r2SCAN+rVV10 predicts that Rb3YSc2Te6 (rubidium yttrium scandium telluride) [No. 12] has a mean atoms-in-molecules (AIM) basin volume for Rb of 29.3 Å3, a mean atoms-in-molecules (AIM) basin volume for Y of 16.5 Å3, a mean atoms-in-molecules (AIM) basin volume for Sc of 12.2 Å3 and a mean atoms-in-molecules (AIM) basin volume for Te of 47.9 Å3. DFT (r2SCAN) predicts that K3LiAs2O7 [No. 20] has a mean atoms-in-molecules (AIM) basin volume for K of 19.6 Å3, a mean atoms-in-molecules (AIM) basin volume for Li of 3.2 Å3, a mean atoms-in-molecules (AIM) basin volume for As of 8.0 Å3 and a mean atoms-in-molecules (AIM) basin volume for O of 18.0 Å3. DFT (r2SCAN) gives Zr5AgSb3 (zirconium silver antimonide) [No. 193] a mean atoms-in-molecules (AIM) basin volume for Zr of 16.6 Å3, a mean atoms-in-molecules (AIM) basin volume for Ag of 21.6 Å3 and a mean atoms-in-molecules (AIM) basin volume for Sb of 29.5 Å3. DFT (r2SCAN) predicts that the Zr-Co-In compound Zr12Co6In [No. 204] has a mean atoms-in-molecules (AIM) basin volume for Zr of 18.0 Å3, a mean atoms-in-molecules (AIM) basin volume for Co of 19.6 Å3 and a mean atoms-in-molecules (AIM) basin volume for In of 31.9 Å3.